Simulation summary

Compound; Space group; System; Method; Remark; Result
a single Zr adatom at a close-packed step of Nb(110); -; -; r²SCAN+rVV10; "this method missed its lab check on barriers; the slab's magnetism may be an artefact"; "step-edge diffusion barrier (hopping along the step's foot) 0.283 eV; descent saddle-point energy for the hop mechanism, relative to the upper-edge adsorption site 1.309 eV; interlayer diffusion barrier by the exchange (push-out) mechanism, from the upper step edge 0.528 eV"
vacuum-separated HfO2 (100) slab containing 6 cation planes and constructed from the antipolar orthorhombic structure (space group Pbca); -; hkl in the 10.0 × 5.2 × 5.0 Å cell setting, 1 H2O/26 Å² adsorbed on each face; r²SCAN+rVV10; "this method missed its lab check; the bare film is only metastable"; E_ads per H2O on the clean slab (negative if exothermic) -2.132 eV
Ir(111)-(2×2) with 0.25 ML of O in fcc sites; -; "Si atom (in C2H6ClSi; bonded to 2 C and Cl, and to O of the surface) of reacted SiMe2Cl2 (split into C2H6ClSi (on Ir and O) and Cl (on Ir)), adsorbed at an areal density of 0.98/nm²"; RPBE ΔSCF on r²SCAN+rVV10 geometries; "its lab check passed, but had no case like this; other products may be lower"; Si 2p3/2 binding energy (referenced to the Fermi level, calibrated to one measured line) 100.66 eV
amorphous In-Zn oxide (In:Zn = 5:1); -; "H atom (neighbours Zn at 1.75 Å (which has 3 O), In at 2.20 Å (4 O); nearest O at 2.38 and 2.74 Å) at interstitial H (charge 0; as H on metal; nearest metals Zn at 1.8 Å, In at 2.2 Å, In at 2.8 Å, In at 3.0 Å and Zn at 3.1 Å)"; DFT-r2SCAN; "a learned potential made the glass; the structure isn't a minimum in HSE06; this form is never the stable one in HSE06"; integrated s spin density within the atom's PAW sphere 0.190 electrons
ordered Mg0.125Zn0.875Se; F-43m; Bi-for-Se substitution, ordered alloy, 16e site, 4 Zn neighbours at a mean 2.47 Å; DD-RSH-CAM; -; "nearest-neighbor Bi-Zn distance (charge state 0) 2.62 angstrom; off-center distance of the Bi dopant, charge state 0 0.10 angstrom; nearest-neighbor Bi-Zn distance (charge state -1) 2.57 angstrom; off-center distance of the Bi dopant, charge state -1 0.01 angstrom"
amorphous GaZnO_x (Ga/Zn = 5/1); -; "Ga atom (with a share of the trapped electrons; neighbours O at 1.87, 1.88 and 1.93 Å; nearest metal Ga at 2.40 Å; 1.57 Å from the defect) at an O vacancy (charge 0; the missing O was bonded to 3 Ga; nearest metals Ga at 1.4 Å, Ga at 1.6 Å, Ga at 2.6 Å, Ga at 3.3 Å and Ga at 3.3 Å)"; r²SCAN ΔSCF; "not checked against measurements; a learned potential made the glass; includes a lasting rearrangement of the glass"; Ga 2p core-level binding energy shift relative to the Ga average in the defect-free film -0.28 eV
single Al adatom on Ni(111) with both in-plane lattice constants reduced by 1.5%; -; -; RPBE; -; "nearest-neighbour distance to Ni at the preferred adsorption site 2.37 angstrom; h_ad at the global-minimum site (zero at the clean surface's outermost atom) 1.87 angstrom; net atomic charge from Bader analysis at the most stable site 0.98 e; magnitude of the adatom's Hirshfeld magnetic moment (spin only) at the lowest-energy site 0.10 μ_B; energy in the hcp hollow less that in the fcc hollow -0.007 eV"
Al–F scission step Al(CH3CH(CH2)CH3)2F* → Al(CH3CH(CH2)CH3)2* + F* on the Al-terminated D023 ZrAl3(110) slab; -; -; harmonic transition-state theory on optB88-vdW//rev-vdW-DF2; the same calculation in rev-vdW-DF2 missed its lab check on barriers; "log₁₀ of the forward rate constant k_f (s⁻¹) at 200 °C 8.7; log₁₀ of the forward rate constant k_f (s⁻¹) at 300 °C 9.5; log₁₀ of the forward rate constant k_f (s⁻¹) at 400 °C 10.0; lg(k_rev/s⁻¹) at 300 °C, site-normalised, unit coverages 10.8; log10 of the probability of reaction per surface impingement from the gas at 300 °C 0.0"
AlN; -; Hf–O complex (Hf_Al–O_N), q = 0, point group Cs; RPBE at r²SCAN's lattice; -; ⟨d(O–Al)⟩ over 2 Al neighbors of the defect O 1.794 angstrom
clean Cu(100) surface; -; "O atom (bonded to C, and to Cu of the surface; accepting an H bond from O) of intact adsorbed hexafluoroacetylacetone (enol), adsorbed at an areal density of 0.99/nm²"; r²SCAN on r²SCAN+rVV10 geometries; -; "ground-state Bader charge of O -1.18 e; Bader charge on core-ionised O, counting the hole's positive charge -0.74 e; core-hole-induced increase in the adsorbate's Bader electron count (overestimates CT) 0.64"
W (bcc) sigma-5 (210)[001] symmetric tilt boundary containing Ru; -; solute coverage of one atom per 0.90 nm²; DFT-r2SCAN; this method missed its lab check; solute segregation energy to the lowest-energy site from a substitutional site in bulk W (negative if bound) -1.47 eV
MoP; P-6m2; vacancy-mediated migration of Zr, replacing molybdenum, with a molybdenum-site vacancy as its partner; RPBE on r²SCAN geometries; "the same calculation in r2SCAN missed its lab check; a structure wasn't relaxed in its final electronic state"; activation energy of diffusion at a fixed vacancy concentration 3.81 eV